DFT results

Crystal & Space group & Case & Method & Remark & Result \\
\hline
formation of SiF(OH)3 and Si(OH)4 from HF and Si(OH)3(OSi(OH)3) in an aqueous medium & - & undissociated molecules at 1 mol/L in pure water, no explicit solvent & ωB97M-V/SMD//B3LYP-D4 & checked against only a few measurements; the continuum hydrates HF too weakly & Gibbs energy of reaction at 25 °C -34.1 kJ/mol; electronic energy of reaction -21.6 kJ/mol \\
clean Cu(111) & - & reaction HfCl4 → HfCl3* + Cl* at a full inhibitor layer of acetic acid (bound by AcOH → C2H3O2* + ½ H2; 6.7 per nm²), 1.48 nm² cell, gas at 10 Pa & transition-state theory on r²SCAN+rVV10 & not checked against measurements; from a constrained structure, not a true saddle; the inhibitors move aside, over an unknown barrier; the top may be a constrained point on the way into the layer; with estimated vibrations & Arrhenius activation energy of the reaction from the adsorbed state (250 °C) 0.48 eV; log10 of the prefactor of the reaction from the adsorbed state in s⁻¹ (250 °C) 13.5; log10 of the rate constant of the reaction from the adsorbed state in s⁻¹ (250 °C) 8.8; log10 of the reverse rate constant in s⁻¹ (250 °C) -2.2; log10 of the reaction probability per collision (250 °C) 0.0 \\
lone Al atom on a substrate-free h-BN monolayer having a divacancy & - & where it lands & r²SCAN+rVV10 & - & Bader charge of Al 2.30 e; Hirshfeld moment of Al 0.20 μB; net spin moment 1 μB; shortest Al-N distance 1.78 Å; shortest Al-B distance 2.19 Å \\
ruthenium (10-11) surface with adsorbed NO & - & 0.93 nm² cell & RPBE//rev-vdW-DF2 & - & mean adsorption energy per adsorbate (negative if bound) (11.9 per nm²) -1.98 eV; mean adsorption energy per adsorbate (negative if bound) (13.0 per nm²) -1.86 eV; mean adsorption energy per adsorbate (negative if bound) (15.1 per nm²) -1.59 eV \\
complex of Cl with a Si dangling bond (three Si neighbors) in the vicinity of the Si(001)/HfO2 interface & - & 0.6 Å into the Si from interface 1, the upper (001) face of Si against HfO2 & DFT-r2SCAN & one site in one model; the site was built around H, so may be tight; a lower structure may be missing; not checked against measurements & passivation reaction energy (negative if exothermic) exchanging atoms with Cl2 molecules (Fermi level at mid-gap of Si) -1.88 eV; passivation reaction energy (negative if exothermic) from HCl, releasing 1/2 H2 (Fermi level at mid-gap of Si) -0.91 eV \\
CoSi2 (cobalt disilicide) & No. 225 & randomly located carbon interstitial defects (C_i), 2.9 per 100 lattice sites, begun on the site that a DFT search chose & r²SCAN on PBEsol geometries & the interstitials may not be on their most stable site & rough share of the projected density of states at the Fermi level (on Co) 76 %; rough share of the projected density of states at the Fermi level (on Si) 22 %; rough share of the projected density of states at the Fermi level (on C) 2 % \\
w-aluminum nitride & - & Ag_Al, charge -2, atom: N with 3 Al at 1.80 to 1.81 Å and 1 Ag at 2.24 Å, 2.2 Å from the defect & HSE06 ΔSCF on r²SCAN geometries & such values missed their lab check & core-level N 1s binding-energy shift (relative to the perfect crystal) -2.06 eV \\
splitting of the silicon model compound Si(OH)3-SiH3 at the Si-Si bond by the OH⁻ anion in water & - & 6 further explicit waters, etchant at 1 mol/L, associative path & r²SCAN-D4/SMD//B3LYP-D4 & this method missed its lab check & Gibbs energy barrier at 25 °C (largest rise from the reactants or any minimum reached first) 57.2 kJ/mol; log10 of the Eyring rate per bond in s⁻¹ (25 °C, 1 mol/L of etchant) 2.8 \\